Computed values

PbF2 (space group P41212), (001) surface, 10.0 Å film by HSE06@PBE -> calculated band gap 5.24 eV; vs lab value: bulk PbF2 (cubic, Fm-3m): band gap 5.0 eV
monoclinic Bi3SbTe6 (space group Pm, no. 6), nanosheet, 2 monolayers by HSE06@PBE -> calculated band gap 0.77 eV
hafnium nickel arsenide HfNi4As2, (001)-cut slab, approximately 8 Å thick, indexed in the unit cell of the ordered structure by hybrid DFT (HSE06) -> calculated band gap 0.00 eV
anti-Ruddlesden–Popper Ca4As2O (space group I4/mmm), (100) surface, 6.7 Å film by DFT-PBEsol -> calculated band gap 0.00 eV
monoclinic niobium vanadium oxide NbVO5 (space group Cm, no. 8), (010) surface plane, d_slab = 9.3 Å by DFT-PBEsol -> calculated band gap 1.66 eV
orthorhombic Cd3SeS2 (space group Imm2, no. 44) by DFT (r2SCAN) -> calculated band gap 1.30 eV
CoSi, (001) film, about 9 Å thick, with Ru for the outermost Co by DFT (LDA) -> calculated band gap 0.00 eV
rhombohedral PtCoOSe (space group R3m, no. 160), (11-20) surface plane, d_slab = 6.3 Å by DFT-PBE (remark: doubtful: the gap is so narrow that the bands may be crossed or inverted) -> calculated band gap 0.06 eV